Computed values

a-InGaZnO4, O atom (bonded to 2 In, 1 Ga and 1 Zn; 3.42 Å from the defect) at interstitial H (charge -1; as H on metal; nearest metals In at 1.8 Å, In at 1.9 Å, Ga at 3.1 Å, Ga at 3.2 Å and Zn at 3.4 Å) / r2SCAN (remark: not checked against measurements; a learned potential made the glass; usually not the lowest form at this charge; includes a lasting rearrangement of the glass; without the cell's charged background, about 0.2 eV higher per unit of positive charge; with the core hole its sign may differ) / initial-state O 1s core-level shift (CLS) from the mean O binding energy in the defect-free film: 0.20 eV / initial-state O 1s core-level binding energy shift relative to the same atom in the defect-free structure: 0.01 eV